Task: estimate the DFT (r2SCAN) result for the (100) surface plane of TiWO4 in Pmma (5.9 Å thick).
Answer: surface energy 1.10 J/m2

Q: What does DFT (LDA) give for the (11-20) surface plane of Sn2CuCo in P-3m1 (6.0 Å thick) (remark: doubtful: it includes the strain energy of another functional's geometry)?
A: The surface energy is 1.57 J/m2.

Q: What does PET-OMat-S (machine-learned potential) give for an I-for-S substitution in Pd2Se3S in P21 (1/4 substitution) (remark: doubtful: it includes the strain energy of another functional's geometry)?
A: The substitution energy is 0.97 eV.

Task: estimate the AM05 result for Ti2SnO6 in C222.
Answer: calculated band gap 3.35 eV

Q: What does DFT (r2SCAN) give for N substituting for O (3-fold site) in fergusonite YNbO4 in C2/c (12.5% N)?
A: The net spin moment of the cell is 1 μB and the largest spin moment on one atom is 0.531 μB.

Q: What does DFT-PBE give for BiSbSeTe2 in Pm?
A: The volume is 33.8 Å³/atom.

Task: estimate the r²SCAN+D3(BJ) result for a 2D sheet of Ge3H (H → Br in the outermost H layer).
Answer: electron affinity 5.11 eV

Q: What does DFT-PBE give for the (100) surface plane of NiCoFe2 in I4/mmm (3.6 Å thick)?
A: The magnetic moment is 2.10 μB/atom.

Q: What does DFT (r2SCAN) give for the (11-20) surface plane of wurtzite InAs (10.7 Å thick)?
A: The ionization potential is 5.25 eV.
In the lab, InAs (F-43m) shows an ionisation energy of 5.42 eV.

Q: What does MACE-MPA-0 (machine-learned potential) give for the (100) surface plane of bronze-phase TiO2 (17.6 Å thick)?
A: The surface energy is 0.70 J/m2.
Experiment gives TiO2 (rutile, P42/mnm) a mean surface energy of 2.2 J/m² (anhydrous surface).

Task: estimate the DFT-PBEsol result for a (100) film of TiPt (about 9 Å thick, with Au for the outermost Pt).
Answer: density of states within about 0.2 eV of the Fermi level 1.248 states/eV per atom

Q: What does DFT-PBEsol give for CoMg3Si2O8 in Pmc21?
A: The density is 3.631 g/cm³, the mean distance to the nearest neighbour is 1.762 Å, the lattice constant a is 5.987 Å, the lattice constant b is 4.761 Å, the lattice constant c is 10.14 Å and the mean distance from Co to its 6 nearest neighbours is 2.126 Å.